Calculated properties

r2SCAN-D4//PBE0-D3(BJ) predicts that the gas-phase reaction RhCl(CO)2 + H2 → RhH(CO)2 + HCl (remark: not checked against measurements) has an enthalpy change of the reaction at 298 K of 90.3 kJ mol⁻¹.